Simulation summary

We ran LDA on layered hexagonal GaN alloyed with B (8.33% of the cation sublattice), flat layers imposed (0% biaxial strain relative to the wurtzite phase's (0001) plane, one Ga44B4N48 SQS cell) (remark: not checked against measurements) and found that its a is 3.101 Å and its unit-cell edge c is 5.147 Å.